First-principles data

crystal	symmetry	system	theory	remark	ionisation energy [eV]
RbSnCl2I	P-1	(110) surface, 18.4 Å film	HSE	-	6.52
trigonal GaAl2P3	P31m	(10-10) facet, 17.3 Å thick	GGA-PBEsol	-	5.55
LuH2Br	-	2D form	LDA	-	4.70
TaMo3ReS10	-	W substituting for Mo (site 3 of 3) in a sheet, 1 in 6	HSE	-	5.64
YCuSTe	P21/c	(010) surface, 11.0 Å film	HSE	-	5.62
CrGaSe3	Cmc21	sheet, 1 layer	r2SCAN+rVV10	-	5.92
monoclinic In5GaSb6	C2	(100) facet, 20.5 Å thick	r²SCAN	-	4.68
monoclinic Rb2HOCl	P21/m	(010) facet, 8.8 Å thick	LDA	-	4.86
rhombohedral ordered CdS0.75Te0.25	R3m	(11-20) facet, 4.2 Å thick	HSE	-	6.36
SbSeCl	-	I substituting for Cl in a sheet, 1 in 12	r²SCAN	doubtful	5.97
ScBi3S6	P21/m	(010) surface, 7.7 Å film	r²SCAN	-	5.68
cadmium metagermanate perovskite	-	(100) facet, 10.6 Å thick	HSEsol+SOC	-	6.91
monoclinic LaTiO3 (lanthanum titanium trioxide)	C2/m	(001) facet, 5.8 Å thick	r²SCAN	-	2.83
tetragonal K2PtH4	P42/mnm	(100) facet, 13.9 Å thick	r²SCAN	-	4.94
orthorhombic Pb4CdS5	Immm	(100) facet, 8.2 Å thick	GGA-PBEsol	doubtful: the cells may differ in a second way, such as a distortion that only some of them made, so their differences needn't come from the stated change	4.74
AgTaO3	P4/mbm	(100) surface, 8.3 Å film	GGA-PBEsol	-	5.92